compound, space group, case, method, remark, work function [eV]
Ca3PdIn3Ge2, P-62m, "(10-10) surface, 6.3 Å film", optB88-vdW, -, 3.51
IScTe, -, "tellurium-site bismuth (Bi_Te) in a sheet, 1 in 12", HSE06, "doubtful: the k-mesh, or the interpolation on it, may be too coarse", 5.07
MnCoZn2 intermetallic, I4/mmm, "(1 0 0)-oriented surface, 3.6 Å film", r2SCAN, -, 3.94
ZrNb2C2 (zirconium niobium carbide), Immm, "(1 0 0)-oriented surface, 9.7 Å film", BEEF-vdW, -, 3.67
PtPd3Ni4 intermetallic, I4/mmm, "(1 0 0)-oriented surface, 7.5 Å film", r2SCAN, -, 4.85
Co8Cu intermetallic, I4/mmm, "(0 0 1)-oriented surface, 3.5 Å film", r2SCAN, -, 4.56
Ti2NbPd8 intermetallic, C2/m, "(0 0 1)-oriented surface, 12.0 Å film", r2SCAN, -, 4.02
La4Sn2O (lanthanum tin oxide), I4/mmm, "(1 0 0)-oriented surface, 7.2 Å film", LDA, -, 3.05
iridium monoboride, P-6m2, "(11-20)-oriented surface, 10.6 Å film", optB86b-vdW, -, 5.55
ordered MoSe1.5Te0.5, -, "selenium-site arsenic (As_Se) (site 2 of 3) in a sheet, 1 in 18", r2SCAN, doubtful, 5.68
RuCoNi intermetallic, Pmm2, "(0 1 0)-oriented surface, 8.9 Å film", vdW-DF-cx, -, 4.65
Mg5In2Ga intermetallic, I4/mmm, "(1 0 0)-oriented surface, 8.9 Å film", r2SCAN, -, 3.88
Ba2As (barium arsenide), I4/mmm, "(1 0 0)-oriented surface, 7.4 Å film", optB88-vdW, -, 2.74
Sr2AuCu intermetallic, P21/m, "(0 1 0)-oriented surface, 8.9 Å film", r2SCAN+SOC, -, 2.74
ZrInTe (zirconium indium telluride), I4/mmm, "(1 0 0)-oriented surface, 4.0 Å film", GAM, -, 4.00
chromium selenide bromide, Pmmn, "sheet, 2 layers", TASK, -, 6.51